Simulation summary

Compound & Symmetry & System & Theory & Remark & Result \\
\hline
beta-Ga2O3 & C2/m & Al on Ga's site next to Li on Ga's site, charge 0, spin 1, on the Ga site with 4 O at a mean 1.84 Å and the Ga site with 6 O at a mean 2.00 Å, about C1 symmetry, nucleus: O with 3 Ga at 1.85 to 1.99 Å, 3.94 Å from the atom with the most spin & r2SCAN on HSE06 geometries & in a test radical the isotropic part was over 25% off the all-electron value & Fermi contact hyperfine coupling a_iso of ¹⁷O -18.2 MHz; A_dip(¹⁷O) (A∥ = A_iso + 2A_dip) -13.2 MHz \\
a single Co adatom on Ni(100) & - & - & transition-state theory on RPBE & the same calculation in r2SCAN+rVV10 missed its lab check on barriers & adatom hop rate per path along the easy diffusion direction at 25 °C 1.2 s⁻¹; adatom hop rate per path along the easy diffusion direction at 100 °C 400 s⁻¹; adatom hop rate per path along the easy diffusion direction at 250 °C 310000 s⁻¹; adatom hop rate per path along the easy diffusion direction at 400 °C 1.2e+07 s⁻¹ \\
amorphous In-Ga-Zn oxide (In:Ga:Zn = 5:1:6) & - & O atom (neighbours Ga at 1.86 Å (which has 3 O), Zn at 1.96 Å (4 O), Zn at 2.02 Å (5 O), Zn at 2.03 Å (5 O); 2.9 Å from the defect) at an O vacancy (charge 0; the missing O was bonded to 1 In, 1 Ga and 2 Zn; nearest metals Ga at 1.4 Å, Zn at 1.6 Å, Zn at 1.7 Å, In at 2.7 Å and Zn at 3.3 Å) & r2SCAN with half a core hole & such values missed their lab check; a learned potential made the glass & shift in the O K-edge absorption threshold with respect to the same atom without the defect -0.73 eV; change in oxygen K-edge X-ray absorption centroid energy from that of the same atom without the defect 0.03 eV \\
α-cristobalite SiO2(101) surface with 4.9 single silanol groups per nm² & - & band of the bend of CH bonded to two O (mixed with the O-C stretch of CH bonded to two O; the higher in wavenumber of 2 such; one mode per cell) at the reacting site after the step O-HfCl3* + HCOOH → O-HfCl2(O2CH)* + HCl (earlier: HfCl4 binds at O-H and loses Cl as HCl), cell area 1.6 nm² & rev-vdW-DF2 & not checked against measurements; the product may have lower forms & infrared intensity per cell for polarization perpendicular to the surface 50 km/mol \\
regular Si-O bond near the interface of HfO2/SiO2 on a Si0.75Ge0.25(001) layer strained to Si & - & 0.5 Å into the amorphous SiO2 from interface 1, the upper (001) face of Si0.75Ge0.25 against SiO2, total charge 0, reaction: Si-O + NH3 → Si-NH2 + H-O & HSE06 & one path at one site in one model; the molecule starts bonded to another atom; may include a change elsewhere in the stack; the products have a lower arrangement; not checked against measurements & ΔE = E_final − E_initial 2.49 eV \\
sinoite (disilicon dinitride oxide) & - & cobalt atom occupying a silicon lattice site (CoSi), charge +1, spin 3, about C1 symmetry, nucleus: N with 2 Si at 1.72 to 1.73 Å and 1 Co at 1.80 Å, 1.8 Å from the atom with the most spin & HSE06 & - & atomic p spin population ρp (PAW sphere) 0.307 electrons \\
Al(CH3)2Cl* ⟶ Al(CH3)Cl* + CH3* on Al/Co-terminated CoAl(110) with a PF3 areal density of 3.3 per nm² & - & surface cell area 0.91 nm² & harmonic transition-state theory on optB88-vdW//rev-vdW-DF2 & the same calculation in rev-vdW-DF2 missed its lab check on clean surfaces' barriers; may be too fast, as any rise to the separated fragments isn't counted & common logarithm of the reaction probability per surface collision from the gas phase at 300 °C, layer blocking not included 0.0 \\
Ta diffusion along the Σ9 (114)[1-10] STGB in bcc Mo & - & - & PBEsol & the same calculation in r2SCAN missed its lab check & [22-1] diffusion activation energy, migration plus any defect formation 3.47 eV \\